Simulation summary

Formula, Space group, System, Functional, Remark, Result
AlHBr₂/γ-TiAl(110) (Al-terminated), -, -, rev-vdW-DF2, this method missed its lab check, "adsorption energy E_ads (negative = bound) -2.10 eV; energy of formation from Al(s), HBr(g) and H₂(g) -3.75 eV"
initially bare C-type (bixbyite) Y₂O₃(111) after HCl adsorption to a surface coverage of 1.5 per square nanometer, -, "reaction HCl(g) → HCl(surface, split or whole), 1.94 nm² supercell", RPA@PBEsol//r2SCAN+rVV10, not checked against measurements, mean energy of reaction for building up this coverage from zero -3.23 eV
amorphous InGaO_x (In/Ga = 1/2), -, "In atom (neighbours O at 2.07, 2.09, 2.10 and 2.14 Å; H at 1.93 Å; nearest metal Ga at 3.22 Å; 1.93 Å from the defect) at an O vacancy holding one H (charge 0; as H on metal; the missing O was bonded to 2 In and 1 Ga; nearest metals In at 1.8 Å, Ga at 1.9 Å, In at 2.4 Å, Ga at 3.2 Å and Ga at 3.3 Å)", r2SCAN, not checked against measurements; a learned potential made the glass; it may ionize in a larger cell; this method's Ga and In couplings were 30 to 70% too small in two measured radicals; the isotropic part lacks core polarization; this form is never the stable one in HSE06, isotropic ¹¹⁵In HFCC 1061 MHz; smallest-magnitude eigenvalue of the In-115 hyperfine matrix 1024 MHz; A_mid(¹¹⁵In) (hyperfine principal value of intermediate magnitude) 1029 MHz; ¹¹⁵In HFCC (largest-magnitude principal component) 1130 MHz
amorphous phase of In-Ga-Zn-O with 5:1:6 cation stoichiometry, -, "O atom (bonded to 1 In and 2 Zn; 3.58 Å from the defect) at interstitial H (charge +1; as a hydroxyl; nearest metals Zn at 2.5 Å, In at 2.5 Å, Ga at 2.6 Å, Zn at 2.7 Å and Zn at 3.0 Å)", HSE06 on r2SCAN geometries, such values missed their lab check; a learned potential made the glass; includes a lasting rearrangement of the glass, NQCC C_Q for ¹⁷O -5.40 MHz
"hydroxylated (001) surface of monoclinic HfO₂, bearing 7.6 bridging OH groups per square nanometre", -, "reaction O-H* + O-HfCl3* → (O)2HfCl2* + HCl (later ligand exchange; following O-H* + HfCl4 → O-HfCl3* + HCl; the grafted Hf is bonded to two O and one OH of the surface; one surface proton has also moved), 1.06 nm² supercell", transition-state theory on rev-vdW-DF2//r2SCAN+rVV10, r2SCAN+rVV10 missed its lab check on barriers; may be largely strain; the products lie above the transition state; the saddle may be that of another motion, log10 of the rate constant in s⁻¹ at 100 °C -3.3; log10 of the rate constant in s⁻¹ at 200 °C 0.3; log10 of the rate constant in s⁻¹ at 300 °C 2.7; log10 of the rate constant in s⁻¹ at 400 °C 4.3
elementary step Al(acac)(N(CH₃)₂)2* → Al(acac)(N(CH₃)₂)* + N(CH₃)₂* over Al₃Sc(111) with mixed Al/Sc termination, -, acac: acetylacetonate, optB88-vdW//rev-vdW-DF2, the same calculation in rev-vdW-DF2 missed its lab check, "forward barrier Ea,fwd, referenced to the adsorbed reactant 0.92 eV; transition-state energy relative to the gas-phase reactant -1.23 eV"
GeSi₃, P4̄m2, "rhenium replacing silicon, ordered alloy, Wyckoff 1c, site NN: 4 Si, d_avg = 2.36 Å", DD-RSH-CAM, -, "Re–Si nearest-neighbour bond length for charge 0 2.36 Å; off-center distance of the Re dopant, charge state 0 0.03 Å; Re–Si nearest-neighbour bond length for charge -1 2.33 Å; off-center distance of the Re dopant, charge state -1 0.02 Å"
dissociation of IrOI₂ into IrI₂ and O in the gas phase, -, -, PBE0-D3(BJ)//ωB97X-D3(BJ), not checked against measurements, dissociation energy at 0 K 4.34 eV
gas-phase reaction SiCl3(CH2CH2CH3) + Si(OH)(NH2)3 → Si(NH2)3(OSiCl2(CH2CH2CH3)) + HCl, -, second reactant: a molecular model of a silanol on nitride; surface modeled: silicon nitride, ωB97M-V//ωB97X-D3(BJ), not checked against measurements, "enthalpy change of the reaction at 298 K -43.4 kJ mol⁻¹; ΔrG(100 °C, 1 bar) -28.0 kJ mol⁻¹; ΔrG(200 °C, 1 bar) -22.9 kJ mol⁻¹; ΔrG(300 °C, 1 bar) -17.6 kJ mol⁻¹; ΔrG(400 °C, 1 bar) -12.2 kJ mol⁻¹"
fully strained In₀.₅Ga₀.₅P on GaAs(001), -, interface-1, HISS, the alloy is an ordered stand-in; not checked against measurements, conduction band offset (CBM of In0.5Ga0.5P less that of GaAs) 0.14 eV
elementary step SiClCH₂CHCH₂* → SiCH₂CHCH₂* + Cl* on the Si-terminated (011) surface of PtSi (axes b < a < c), -, -, harmonic transition-state theory on RPBE//rev-vdW-DF2, "the barrier may be far too high, as the path may not begin at the reactant's lowest pose", "base-10 logarithm of the forward reaction rate constant in s⁻¹ at 200 °C 5.9; base-10 logarithm of the forward reaction rate constant in s⁻¹ at 300 °C 7.1; base-10 logarithm of the forward reaction rate constant in s⁻¹ at 400 °C 7.9; log10 of the reverse rate constant in s⁻¹ at 300 °C, per site at unit coverages 4.0"
Ti₅Si₃ (titanium silicide), P6₃/mcm, "tungsten replacing titanium, most favorable crystallographically distinct site", PBEsol on r2SCAN geometries, not checked against measurements, "W impurity formation energy, referenced to bulk W and bulk Ti 0.49 eV"
Pd5AgP, P4/mmm, r2SCAN structure, PBEsol, -, "ballistic-limit conductance per cross-sectional area, current crossing the (001) plane 0.579 ×10¹⁵ S/m²; ballistic-limit conductance per cross-sectional area, current crossing the (100) plane 0.605 ×10¹⁵ S/m²; ballistic-limit conductance per cross-sectional area, current crossing the (110) plane 0.638 ×10¹⁵ S/m²; ballistic-limit conductance per cross-sectional area, current crossing the (101) plane 0.610 ×10¹⁵ S/m²; ballistic-limit conductance per cross-sectional area, current crossing the (111) plane 0.622 ×10¹⁵ S/m²"
gas-phase Rh(CH₂CHCH₂)(CO)₂···Al(CH₃)₃ adduct formed prior to ligand exchange to Rh(CH₃)(CO)₂ and Al(CH₂CHCH₂)(CH₃)₂, -, spin singlet, ωB97X-D3(BJ), -, Al–C distance (bond formed in the reaction) 3.37 Å; MBO(Al–C) for the bond formed during the reaction 0.00
diamond cubic Si, Fd-3m, "Sb on Si's site next to interstitial H, net spin 0 μB at charge +2 and 1 μB at charge +1", DD-r2SCAN, one charge is never the lowest (negative U); the pair isn't bound at some charges; such values missed their lab check, emission FWHM at 0 K for electron capture in charge state +2 0.10 eV; free-to-bound emission linewidth at 0 K (hole capture in charge state +1) 0.09 eV
hydroxylated α-Al₂O₃(0001) surface with 15.3 bridging OH groups per nm², -, "band of the O-H stretch of hydrogen-bonded OH bonded to two Al (2 modes per cell) at the reacting site before the step O-H* + HfCl4 → O-HfCl3* + HCl, 1.4 nm² surface cell", PBEsol, "not checked against measurements; rough, from few k-points", in-plane infrared intensity Ix + Iy per cell 1400 km/mol